Simulation summary

Compound & Symmetry & Case & Theory & Remark & Result \\
\hline
orthorhombic BaAsF(001) & Cmcm & 10.8-Å-thick slab & DFT-LDA & - & mean density of states in a window of roughly ±0.2 eV centred on E_F 0.169 states/eV per atom \\
monoclinic Ge3SiC4(010) & Cm & 6.5-Å-thick slab & DFT-LDA & - & WF 4.90 eV \\
VTl2AgCl6 & - & (10-10) slab, approximately 12 Å thick, indexed in the ordered unit cell, with Br on the outermost Cl sites & r2SCAN meta-GGA & - & E_vac − E_VBM 5.76 eV \\
monoclinic RhAs2(001) & P21/c & 8.4-Å-thick slab & MACE-MPA-0 (machine-learned potential) & doubtful & γ_surf 0.93 J/m² \\
MoCr3Rh4 & I4/mmm & - & r2SCAN meta-GGA & not the ground state; doubtful & mean density of states in a window of roughly ±0.2 eV centred on E_F 0.895 states/eV per atom; spin polarisation of the electronic states near the Fermi level 5.77 %; maximum site-projected spin moment 2.523 μ_B \\
orthorhombic In3Pt2Sr & Cmcm & - & DFT (PBEsol) & - & lowest ω_opt(Γ) (< 0 if imaginary) 39.91 cm^-1 \\
orthorhombic CuMgCa & Pbcm & neutral Mg(Ca) defect, cell size N_atoms = 24 & r2SCAN+D3(BJ)-ATM & - & mean density of states in a window of roughly ±0.4 eV centred on E_F 0.461 states/eV per atom \\
1T-TiS2 & - & Fe(Ti) defect, x_Fe = 25% & r2SCAN+rVV10 & - & calculated HOMO-LUMO gap 0.000 eV \\